Simulation summary

When Na₂OsF₆ [P3̄1m] is calculated with r²SCAN, the magnitude of CQ(Os) is 957 MHz and the Os NQR frequency ν_NQR (highest line) is 479 MHz.

When Sr₂HgO₂Br₂ [C2/m] is calculated with r²SCAN, the magnitude of CQ(Hg) is 648 MHz and the Hg NQR frequency ν_NQR (highest line) is 325 MHz.

When ScAuAl₂ [P4/mmm] is calculated with r²SCAN, the magnitude of CQ(Au) is 62.8 MHz and the Au NQR frequency ν_NQR (highest line) is 31.4 MHz.

When Ba₂Ir₂Si₂B [C2/m] is calculated with r²SCAN, the magnitude of CQ(Ir) is 178 MHz and the Ir NQR frequency ν_NQR (highest line) is 88.8 MHz.

When Rb₂Hg₂ThI₆ [C2/m] is calculated with r²SCAN+rVV10, the magnitude of CQ(Hg) is 43.1 MHz and the Hg NQR frequency ν_NQR (highest line) is 22.2 MHz.

When BaIr₃Ga₂ [P6/mmm] is calculated with r²SCAN, the magnitude of CQ(Ir) is 299 MHz and the Ir NQR frequency ν_NQR (highest line) is 150 MHz.

When RbHg₂InF₈ [P1̄] is calculated with r²SCAN, the magnitude of CQ(Hg) is 310 MHz and the Hg NQR frequency ν_NQR (highest line) is 174 MHz.

We ran r²SCAN+rVV10 on K₂LiHgCl₅ [Cmc2₁] and found that its magnitude of CQ(Hg) is 166 MHz and its Hg NQR frequency ν_NQR (highest line) is 86.3 MHz.

When LaMgTe₂ [Amm2] is calculated with r²SCAN+rVV10, the magnitude of CQ(Mg) is 7.19 MHz and the Mg NQR frequency ν_NQR (highest line) is 2.13 MHz.

We ran r²SCAN on YPd₃AuB [P6/mmm] and found that its magnitude of CQ(Au) is 324 MHz and its Au NQR frequency ν_NQR (highest line) is 162 MHz.

When Ca₂Ir₃O₈ [R3̄m] is calculated with r²SCAN, the magnitude of CQ(Ir) is 274 MHz and the Ir NQR frequency ν_NQR (highest line) is 137 MHz.

When Sc₃AuAl₃Si₂ [P6̄2m] is calculated with r²SCAN, the magnitude of CQ(Au) is 87.1 MHz and the Au NQR frequency ν_NQR (highest line) is 43.6 MHz.

When CuRuO(AsO4) [P-1] is calculated with r²SCAN, the magnitude of CQ(As) is 34.3 MHz and the As NQR frequency ν_NQR (highest line) is 17.7 MHz.

We ran r²SCAN on Pd₂PtCu₂Au₂ [C2/m] and found that its magnitude of CQ(Au) is 68.5 MHz and its Au NQR frequency ν_NQR (highest line) is 36.7 MHz.

When ScAuAs2 [P4/nmm] is calculated with r²SCAN, the magnitude of CQ(Au) is 136 MHz and the Au NQR frequency ν_NQR (highest line) is 68.2 MHz.

We ran r²SCAN on GdHg₃ [P6₃/mmc] and found that its magnitude of CQ(Hg) is 121 MHz and its Hg NQR frequency ν_NQR (highest line) is 69.2 MHz.